Calculated properties

formula; space group; case; functional; remark; isotropic component of the nickel-61 hyperfine tensor [MHz]
corundum (alumina); -; Ni_{i} center, charge +3, spin 1/2, about Ci symmetry, nucleus: Ni with 6 O at 1.85 to 1.98 Å and 2 Al at 2.27 to 2.28 Å, part of the defect and with the most spin; r²SCAN on HSE06 geometries; "transition-metal guests' couplings missed their lab check; much of the isotropic part may be the PAW potential's error; the orbital term is left out, and may be large"; 52.3
A-lanthanum oxide; -; Ni_{La} center, charge -1, spin 1, about C3v symmetry, nucleus: Ni with 4 O at 2.00 to 2.03 Å, part of the defect and with the most spin; r²SCAN on HSE06 geometries; "transition-metal guests' couplings missed their lab check; much of the isotropic part may be the PAW potential's error; the orbital term is left out, and may be large"; 37.6
magnesium oxide; No. 225; Ni_{Mg} center, charge +1, spin 1/2, about D4h symmetry, nucleus: Ni with 6 O at 1.94 to 2.13 Å, part of the defect and with the most spin; HSE06; "transition-metal guests' couplings missed their lab check; much of the isotropic part may be the PAW potential's error; the orbital term is left out, and may be large"; 49.4
c-silicon; -; nearest-neighbor Zn_{Si}–Ni_{i} pair, charge 0, spin 1, about C3v symmetry, nucleus: Ni with 1 Zn at 2.30 Å and 6 Si at 2.48 to 2.59 Å, part of the defect and with the most spin; DD-PBE0 on HSE06 geometries; "transition-metal guests' couplings missed their lab check; the ground state is unsure; much of the isotropic part may be the PAW potential's error; the orbital term is left out, and may be large"; 29.4
rutile (titanium dioxide); -; Ni_{Ti} center, charge -2, spin 1, about D2h symmetry, nucleus: Ni with 6 O at 2.04 to 2.05 Å, part of the defect and with the most spin; r²SCAN on HSE06 geometries; "transition-metal guests' couplings missed their lab check; much of the isotropic part may be the PAW potential's error; the orbital term is left out, and may be large"; 61.6
wurtzite AlN; P63mc; Ni on Al's site, charge -1, spin 1, about Cs symmetry, nucleus: Ni with 4 N at 2.01 to 2.03 Å, part of the defect and with the most spin; DD-PBE0 on HSE06 geometries; "transition-metal guests' couplings missed their lab check; much of the isotropic part may be the PAW potential's error; the orbital term is left out, and may be large"; 48.9